monoclinic InNbO4 (110) covered by CaF2-type NiSi2 (110) was studied in r²SCAN+rVV10 (remark: this method failed a lab check: work of separation), where its interface separation energy equals 1.42 J/m².
Within r²SCAN+rVV10, rhombohedral LiPb (01-12) covered by hexagonal WN (0001) is found to have an interface separation energy of 2.92 J/m², a minimum interfacial distance of 2.84 Å and a contact potential difference V_CPD of 1.49 eV.
Within r²SCAN+rVV10, rhombohedral Th3N4 (01-15) covered by monoclinic HfSe3 (001) is found to have an interface separation energy of 0.72 J/m², a minimum interfacial distance of 2.99 Å and an interface dipole Δ of 1.86 eV.
Within r²SCAN+rVV10, CsCl-type HoRh (100) covered by cubic TaN (100) is found to have an interface separation energy of 2.97 J/m², a minimum interfacial distance of 2.42 Å and a contact potential difference V_CPD of -0.28 eV.
Within r²SCAN+rVV10, Fm-3m CaSe(100) on Immm CsS(011) is found to have an interface separation energy of 0.23 J/m², a minimum interfacial distance of 3.39 Å and an interface dipole Δ of 0.96 eV.
Within r²SCAN+rVV10, tetragonal GeO2 (110) covered by cubic CrN (100) is found to have an interface separation energy of 1.34 J/m², a minimum interfacial distance of 2.02 Å and an interface dipole Δ of -1.18 eV.
the Rh (111)/LaAlO3 (10−10) interface was studied in r²SCAN+rVV10 (remark: this method failed a lab check: a work of adhesion's change between two substrates), where its work of interfacial separation per unit area equals 1.35 J/m², its work of adhesion (lesser of the work of separation and twice the metal surface energy) equals 1.35 J/m² and its Young–Dupré contact angle equals 120 degrees.
Within r²SCAN+rVV10, orthorhombic Zn2SnO4 (010) [spinel (110)] covered by body-centered cubic Li (110) (remark: this method failed a lab check: work of separation) is found to have an interface separation energy of 3.80 J/m².
Within r²SCAN+rVV10, CsCl-type YAg (110) covered by hexagonal PtSn (10-11) is found to have an interface separation energy of 3.06 J/m², a minimum interfacial distance of 2.61 Å and a contact potential difference V_CPD of 1.39 eV.
Within r²SCAN+rVV10, the Pd (111)/B-terminated Mo2B (001) interface is found to have a work of interfacial separation per unit area of 4.39 J/m², a work of adhesion (lesser of the work of separation and twice the metal surface energy) of 3.78 J/m², a Young–Dupré contact angle of 0 degrees and an interfacial separation of 1.56 Å.
the Au (001)/Zr-terminated CaZrO3 (010) interface was studied in r²SCAN+rVV10 (remark: this method failed a lab check: a work of adhesion's change between two substrates), where its work of interfacial separation per unit area equals 1.01 J/m², its work of adhesion (lesser of the work of separation and twice the metal surface energy) equals 1.01 J/m² and its Young–Dupré contact angle equals 106 degrees.
the Tl (0001)/TiSi-terminated Ti5Si3 (0001) interface was studied in r²SCAN+rVV10, where its work of interfacial separation per unit area equals 1.26 J/m², its work of adhesion (lesser of the work of separation and twice the metal surface energy) equals 0.94 J/m², its Young–Dupré contact angle equals 0 degrees and its interfacial separation equals 2.47 Å.
Within r²SCAN+rVV10, half-Heusler YPtSb (110) covered by rhombohedral Y2C (0001) (remark: this method failed a lab check: work of separation) is found to have an interface separation energy of 2.25 J/m².
Within r²SCAN+rVV10, orthorhombic GeS (100) covered by cubic SnTe (100) is found to have an interface separation energy of 0.44 J/m², a minimum interfacial distance of 3.40 Å and an interface dipole Δ of 0.00 eV.
Within r²SCAN+rVV10, orthorhombic SrV2O6 (001) covered by hexagonal LiPd (10-11) (remark: this method failed a lab check: work of separation) is found to have an interface separation energy of 1.34 J/m².
Within r²SCAN+rVV10, cubic YN (100) covered by orthorhombic SrBi2Ta2O9 (100) is found to have an interface separation energy of 1.60 J/m², a minimum interfacial distance of 2.25 Å and an interface dipole Δ of 0.87 eV.
cubic ZnTe (110) covered by rhombohedral Y2C (0001) was studied in r²SCAN+rVV10 (remark: this method failed a lab check: work of separation), where its interface separation energy equals 1.80 J/m².
Within r²SCAN+rVV10, cubic ZrO2 (111) covered by rhombohedral B6P (0001) is found to have an interface separation energy of 1.97 J/m², a minimum interfacial distance of 1.42 Å and an interface dipole Δ of 0.89 eV.
orthorhombic BaNb2O6 (021) covered by anti-ThCr2Si2-type Gd2BiO2 (001) was studied in r²SCAN+rVV10 (remark: this method failed a lab check: work of separation), where its interface separation energy equals 1.07 J/m².
Within r²SCAN+rVV10, the Na (110)/Ti5Si3 (10−10) interface is found to have a work of interfacial separation per unit area of 1.23 J/m², a work of adhesion (lesser of the work of separation and twice the metal surface energy) of 0.53 J/m², a Young–Dupré contact angle of 0 degrees and an interfacial separation of 2.39 Å.
Within r²SCAN+rVV10, tetragonal CdZnTe2 (001) [zincblende (100)] covered by tetragonal Cu2HgSiTe4 (001) is found to have an interface separation energy of 0.81 J/m², a minimum interfacial distance of 2.57 Å and an interface dipole Δ of -0.53 eV.
the Re (0001)/CaF2 (110) interface was studied in r²SCAN+rVV10 (remark: this method failed a lab check: a work of adhesion's change between two substrates), where its work of interfacial separation per unit area equals 0.54 J/m², its work of adhesion (lesser of the work of separation and twice the metal surface energy) equals 0.54 J/m² and its Young–Dupré contact angle equals 146 degrees.
Within r²SCAN+rVV10, hexagonal Sr3GaN3 (10-11) covered by tetragonal SnO2 (110) is found to have an interface separation energy of 1.70 J/m², a minimum interfacial distance of 2.04 Å and an interface dipole Δ of 3.75 eV.
Within r²SCAN+rVV10, Fm-3m PaAs(100) on R3m ZrCl2(0001) (remark: this method failed a lab check: work of separation) is found to have an interface separation energy of 0.36 J/m².